r2SCAN+rVV10 with HSE06 band edges predicts that Im-3m Mo(110) on Fm-3m Ba2MgWO6(110) (remark: this method failed a lab check: a barrier's change between two metals on one substrate) has a Schottky barrier to the conduction band of 0.26 eV and a Schottky barrier to the valence band of 4.03 eV. r2SCAN with HSE06 band edges predicts that Hf3Ge2 on a c-BN(001) substrate (remark: this method failed its lab check) has a Schottky barrier to the conduction band of 2.68 eV and a Schottky barrier to the valence band of 3.10 eV.